Crystal & Space group & System & measured & Functional & Remark & Result \\
\hline
Mo$_8$CrW & P$\bar{1}$ & - & - & BEEF-vdW & - & calculated bandgap energy 0.00 eV \\
YTeF & Cmcm & - & - & DFT (r2SCAN) & - & v$_t$ (polycrystal) 2.193 km s⁻¹; θ$_D$ from elastic constants 249.3 K \\
Mg$_6$RhAg & I4/mmm & - & - & HISS+SOC & - & calculated bandgap energy 0.00 eV \\
SnSi$_4$C$_5$ & I$\bar{4}$ & - & - & DFT (r2SCAN) & doubtful & average electron effective mass 0.31 m0 \\
bismuth selenobromide (BiSeBr) & P6$_3$mc & +1.5% biaxial strain in the (0001) plane & - & DFT (LDA) & - & lowest q = 0 optical phonon frequency ν$_{opt}$ (minus sign if imaginary) 22.82 cm-1 \\
Li$_3$Zr$_3$Pd$_2$PtGa$_3$ & Imm2 & - & - & hybrid DFT (HSE06) & doubtful: it includes the strain energy of another functional's geometry & alloy formation enthalpy from the F$\bar{4}$3m parent compounds LiZrPtGa and LiZrPdGa 0.572 meV/atom \\
TlSe-type InGaTe$_2$ & - & - & - & DFT (PBEsol) & - & formation energy per atom -0.27 eV per atom \\
RhTaO$_4$ & I4$_1$md & - & - & r2SCAN+rVV10 & - & V/N 11.1 A^3/atom \\
tistarite (titanium sesquioxide) & - & - & a = 5.149, c = 13.642 Å (corundum, 298 K), density 4.57 g/cm³ (corundum type, X-ray diffraction) & DFT (r2SCAN) & - & a-axis lattice constant 5.095 Å; lattice parameter c 13.77 Å; theoretical density 4.628 g cm⁻³; mean nearest-neighbor separation 2.013 Å \\
IrAgCu$_3$ & Cm & - & - & PET-OMAD-S (machine-learned potential) & - & formation energy per atom 0.10 eV per atom \\
Sc2MgZn & P4/mmm & on the lattice of Sc2AgZn & - & hybrid DFT (HSE06) & - & calculated bandgap energy 0.00 eV \\
Rb2NaAsBr2Cl4 & I4/mmm & - & - & DD-r2SCANH & - & calculated smallest direct gap 5.089 eV \\
ZrTi3B2S2 & P3m1 & - & - & DFT (r2SCAN) & - & V/N 14.1 A^3/atom \\
Ca$_2$C$_4$N$_4$SeS$_3$ & P1 & - & - & DFT (PBEsol) & doubtful: the cell and its end members may not have kept one structure & alloy formation enthalpy from the C2/c parent compounds CaC$_2$N$_2$S$_2$ and CaC$_2$N$_2$Se$_2$ 1.830 meV/atom \\
In$_2$C$_3$N$_6$ & C2/m & +3% uniaxial strain along [100] & - & hybrid DFT (HSE06) & - & calculated bandgap energy 2.16 eV \\
Cd5SnS4Te2 & P3m1 & on the lattice of Cd5ZnS4Te2 & - & hybrid DFT (HSE06) & - & calculated bandgap energy 0.97 eV \\